Au2 Ga2 Ni1 (space group P21/m, monoclinic) by r²SCAN -> elastic modulus c46 -1.8 GPa
Cu2 Mn1 S1 Se3 Sn1 (space group Cm, monoclinic) by r²SCAN -> elastic modulus c46 -0.2 GPa
O15 Sr5 Ta4 (space group P-3m1, trigonal) by r²SCAN -> elastic modulus c11 265 GPa, elastic modulus c12 89.8 GPa, elastic modulus c13 79.8 GPa, elastic modulus c33 209 GPa, elastic modulus c44 41.7 GPa, elastic modulus c14 5.7 GPa
C3 Hf2 Ta2 (space group C2/m, monoclinic) by r²SCAN -> elastic modulus c44 129 GPa, elastic modulus c55 130 GPa, elastic modulus c66 152 GPa, elastic modulus c15 -3.3 GPa, elastic modulus c25 -25.2 GPa, elastic modulus c35 25.2 GPa